Computed values

## Co4NiCu2 (R-3m)
DFT-PBEsol results
net magnetic moment μ: 0.92 μ_B/atom

## AlCa<sub>3</sub>Na<sub>3</sub>P<sub>4</sub> (No. 186), Si-on-P substitution (SiP) (4-fold site), 1 of 16 replaced
DFT (r2SCAN) results
total magnetization of the cell: 0.992 μB
largest on-site spin moment: 0.249 μB

## Mg<sub>2</sub>GeO<sub>4</sub> (magnesium orthogermanate) (No. 74), Bi-on-Ge substitution (BiGe), 25% Bi-doped
r2SCAN+D3(BJ)-ATM results
theoretical largest energy gap near the Fermi level: 1.512 eV
theoretical highest occupied to lowest unoccupied eigenvalue gap: 0.000 eV
lab value: Mg2GeO4 (spinel, Fd-3m): optical gap = 5.1 eV (film, spectroscopic ellipsometry)

## ZrScSr<sub>2</sub>O<sub>6</sub> (No. 12)
DFT (r2SCAN) results
lattice parameter along the a axis: 10.04 Å
b: 5.795 Å
c-axis length: 5.830 Å

## AlZnAg<sub>2</sub>Y<sub>4</sub>(10-10) surface (No. 166), 5.8-Å-thick slab
rev-vdW-DF2 results
remark: doubtful: it includes the strain energy of another functional's geometry
surface energy: 1.31 J/m²

## Al<sub>3</sub>Pd<sub>2</sub>IrY<sub>3</sub>(10-10) surface (No. 189), 6.0-Å-thick slab
hybrid DFT (HSE06) results
remark: doubtful: it includes the strain energy of another functional's geometry
surface energy: 1.30 J/m²

## In<sub>3</sub>Rh<sub>2</sub>Sc<sub>3</sub>(10-10) surface (No. 189), 19.2-Å-thick slab
hybrid DFT (HSE06) results
remark: doubtful
mean density of states in a window of roughly ±0.2 eV centred on E<sub>F</sub>: 0.455 states/eV per atom

## In<sub>2</sub>Zn<sub>2</sub>AgNaS<sub>6</sub> (No. 6)
DFT-PBEsol results
transverse wave speed c<sub>T</sub> in a polycrystalline solid: 2.057 km/s
elastic Debye temperature θ<sub>D</sub>: 242.7 K

## Co<sub>2</sub>Si<sub>3</sub>(0001) surface (No. 164), 9.3-Å-thick slab
DFT (LDA) results
remark: doubtful: a missing or small moment may come from starting with too little spin, or none
E<sub>vac</sub> − E<sub>F</sub>: 4.80 eV

## In2Ga3N5 (Imm2)
DFT (r2SCAN) results
lattice parameter along the a axis: 3.303 Å
b: 16.57 Å
c-axis length: 4.722 Å

## InNi<sub>2</sub>Mg(10-10) surface (No. 194), 3.7-Å-thick slab
r2SCAN+rVV10 results
mean density of states in a window of roughly ±0.2 eV centred on E<sub>F</sub>: 0.772 states/eV per atom

## La3IrAu (Cmcm), (110) surface, 11.9 Å film
vdW-DF-cx results
remark: doubtful: it includes the strain energy of another functional's geometry
surface energy: 1.28 J/m²

## Sb<sub>2</sub>SeTe<sub>2</sub> (No. 11), two-dimensional crystal, 3L
rVV10 results
cleavage energy E<sub>cl</sub>: 0.41 J/m²

## CdZn2STe2 (I-4m2), (100) surface, 6.3 Å film
rMS-RPBEl results
remark: doubtful: it includes the strain energy of another functional's geometry
surface energy: 0.18 J/m²

## TiRu3Al2 (P-3m1), (11-20) surface, 8.5 Å film
DFT (r2SCAN) results
mean density of states in a window of roughly ±0.2 eV centred on E<sub>F</sub>: 0.641 states/eV per atom

## Al<sub>2</sub>CoHf (No. 63)
HISS results
mean density of states in a window of roughly ±0.2 eV centred on E<sub>F</sub>: 0.327 states/eV per atom